{"compound": "tetragonal BaTiO3", "space_group": "P4mm", "system": "Si on O's site, on the 1b site with 2 Ti neighbours at a mean 2.05 Å, in the growth that favours it most, with chemical potentials relative to the elements of -0.73 eV for Si and -5.08 eV for O", "method": "r²SCAN with HSE06 band edges + a hydrogenic model with r²SCAN's band mass", "remark": "the perfect host is probably unstable at 0 K; a lower state may be missing; not checked against measurements", "formation energy at the VBM for charge state +1 [eV]": 1.78}
{"compound": "cubic Sc₂O₃", "system": "Ba on the Sc site (Ba_Sc), 8a site, 6-fold coordinated by O, average neighbour distance 2.12 Å, at the chemical potentials giving the lowest formation energy, μ_Ba = -4.81 eV and μ_Sc = -8.01 eV referenced to the elements", "method": "r²SCAN with HSE06 band edges", "remark": "not converged with the cell's size; not checked against measurements", "formation energy at the VBM for charge state +1 [eV]": 2.91, "formation energy at the VBM for charge state -1 [eV]": 4.88, "formation energy with the Fermi level at midgap [eV]": 2.04}
{"compound": "Al₃GaP₄", "space_group": "P4̄3m, #215", "system": "interstitial As (Asᵢ), chemically ordered alloy, growth conditions giving the lowest formation energy, Δμ(As) = 0 eV with respect to elemental As", "method": "r²SCAN with HSE06 band edges", "remark": "a lower state may be missing; the defect may not keep this charge in a larger cell; an unsure finite-size correction; not checked against measurements", "formation energy at the VBM for charge state +5 [eV]": 2.61}
{"compound": "Al₇BN₈", "space_group": "Cm, #8", "system": "interstitial Si (Siᵢ), chemically ordered alloy, elemental reservoirs (Δμ_i = 0 for all species)", "method": "DFT-HSE06", "remark": "a lower state may be missing; the guest may have taken a host atom's site; not converged with the cell's size; not checked against measurements", "formation energy at the VBM for charge state +4 [eV]": -7.13}
{"compound": "HfSiO₄", "space_group": "I4₁/amd, #141", "system": "Sc on the Hf site (Sc_Hf), at the chemical-potential limit giving the lowest formation energy, Δμ(Sc) = -8.22 eV, Δμ(Hf) = -9.45 eV (elemental references)", "method": "r²SCAN with HSE06 band edges", "remark": "not checked against measurements", "formation energy at the VBM for charge state +1 [eV]": 2.24, "formation energy at the VBM for charge state -1 [eV]": 3.07, "formation energy with the Fermi level at midgap [eV]": -0.55}
{"compound": "ZrSiO₄", "space_group": "I4₁/amd, #141", "system": "interstitial Mn (Mnᵢ), growth conditions chosen to minimise the dopant's formation energy, Mn chemical potential -0.03 eV referenced to the element", "method": "r²SCAN with HSE06 band edges", "remark": "a lower state may be missing; not checked against measurements", "formation energy at the VBM for charge state +2 [eV]": -4.42, "formation energy at the VBM for charge state +1 [eV]": -0.46, "formation energy at the VBM for charge state 0 [eV]": 4.68, "formation energy at the VBM for charge state -1 [eV]": 10.69, "formation energy at the VBM for charge state -2 [eV]": 16.64, "formation energy at the VBM for charge state -3 [eV]": 22.44}
{"compound": "BiSbTe₃", "space_group": "P2/m, #10", "system": "interstitial Au (Auᵢ), ordered alloy, at μ_Au = 0 eV with the elemental reference set to zero", "method": "r²SCAN+rVV10 with HSE06 band edges + a hydrogenic model with r²SCAN's band mass", "remark": "an unsure finite-size correction; a lower state may be missing; not checked against measurements", "formation energy at the VBM for charge state 0 [eV]": 1.12}